{"formula": "rhombohedral Ca3Cl8Sn", "sg": "R-3m, no. 166", "xc": "r2SCAN+rVV10", "nearest neighbours (Ca–Cl) [Å]": 2.74, "nearest neighbours (Sn–Cl) [Å]": 2.84}